Calculated properties

Pt deposition on an Pt(111) substrate by thermal ALD with sequential exposures to PtF₆ and then H₂O, doses: 10 Pa for 2 s then 100 Pa for 10 s, with 5 s purges / a mean-field microkinetic model on RPBE//rev-vdW-DF2 (worse than guessing on published processes) (remark: this model missed its lab check; saturation is unsure, as dense layers rebuild the surface; no growth of Pt, with solid Pt3O4 favoured; that may be false, as this functional puts deposition too far uphill) / net growth per cycle (GPC) of Pt at 100 °C: 0.00 atoms/nm²